* Li3LuBi2S6 (P-3m1): r2SCAN+D4 calculated Kane energy EP of the lowest direct interband transition 0.60 eV, calculated blueshift of the optical absorption onset from the electronic band gap 0.52 eV
* Ca3Zn2As2H4 (R-3m): r2SCAN meta-GGA calculated Kane energy EP of the lowest direct interband transition 0.00 eV, calculated blueshift of the optical absorption onset from the electronic band gap 1.51 eV
* LuAgMgS3 (P3m1): r2SCAN meta-GGA calculated Kane energy EP of the lowest direct interband transition 0.00 eV
* InGaSeS (P-6m2): r2SCAN+rVV10 calculated Kane energy EP of the lowest direct interband transition 2.74 eV
* RbYCdSe3 (Cmcm): r2SCAN meta-GGA calculated Kane energy EP of the lowest direct interband transition 1.61 eV
* BaNb2WSe6 (P-62m): r2SCAN+rVV10 calculated Kane energy EP of the lowest direct interband transition 2.89 eV, calculated blueshift of the optical absorption onset from the electronic band gap 0.05 eV
* LaSbO3 (I4mm): r2SCAN meta-GGA calculated Kane energy EP of the lowest direct interband transition 2.09 eV
* CsScO2 (Pna21), gap: HSE06, wavelength: 589, thickness: 500: r2SCAN+rVV10 calculated Kane energy EP of the lowest direct interband transition 0.00 eV
* Al3AsSe3 (Cm): r2SCAN+rVV10 calculated Kane energy EP of the lowest direct interband transition 0.01 eV
* Sn3TeSe5 (P31m): r2SCAN+rVV10 calculated Kane energy EP of the lowest direct interband transition 0.02 eV, calculated blueshift of the optical absorption onset from the electronic band gap 0.49 eV
* Ba3Nb6Si4O26 (P-62m): r2SCAN meta-GGA calculated Kane energy EP of the lowest direct interband transition 0.00 eV
* Rb3SnP3S8 (Cmcm): r2SCAN meta-GGA calculated Kane energy EP of the lowest direct interband transition 0.00 eV
* SbSiTe3 (R-3): r2SCAN+rVV10 calculated Kane energy EP of the lowest direct interband transition 0.87 eV, calculated blueshift of the optical absorption onset from the electronic band gap 0.29 eV
* Sr4Al6O12Te (I-43m): r2SCAN meta-GGA calculated Kane energy EP of the lowest direct interband transition 3.05 eV
* NaCu3O2 (Ibam): r2SCAN meta-GGA calculated Kane energy EP of the lowest direct interband transition 0.12 eV
* LiYSe2 (P3m1): r2SCAN+rVV10 calculated Kane energy EP of the lowest direct interband transition 0.00 eV